Computed values

* triclinic C2H6N10O2 [P-1]: AK13 (remark: doubtful) directionally averaged hole effective mass (harmonic mean) 7.360 m₀
* C8H8N2O2 [C2/c]: GW (G0W0@PBE) calculated bandgap 4.10 eV
* monoclinic Cu2 La1 Lu1 O5 [Cm], uniaxial [010] strain of +1.2%: r²SCAN calculated bandgap 0.00 eV
* InNiGaF6 [P312]: rMS-RPBEl calculated bandgap 2.70 eV
* Al2B4SbPAs4 [Cm]: r2SCAN+rVV10 calculated bandgap 0.45 eV
* C6H14N2 [P21/c], +0.75% biaxial strain in the (001) plane: HSE06+D3 cell parameter a 5.773 Å, lattice parameter b 10.88 Å, lattice constant c 5.447 Å, density 1.122 g/cc, avg. NN distance r_NN 1.128 Å, d_min(C–first shell) 1.091 Å
* tetragonal La1 Ni1 O2 [P4/mmm], at 5 GPa: vdW-DF-cx electronic density of states near the Fermi level (within about 0.2 eV) 0.316 states/eV per atom, avg. Fermi velocity v_F 4.738 10⁵ m/s, largest atomic spin magnetic moment 0.000 μB
* CrSnS2 [R-3m], spins parallel: optPBE-vdW calculated bandgap 0.00 eV